CsCaCuBr<sub>4</sub> (P2<sub>1</sub>/m) | r²SCAN+rVV10 | calculated E<sub>g</sub>^dir 3.03 eV
Tl<sub>2</sub>Nb<sub>6</sub>VCl<sub>18</sub> (R-3) | HSE06 | calculated E<sub>g</sub>^dir 1.37 eV | calculated electronic band gap E<sub>g</sub> with SOC included 1.25 eV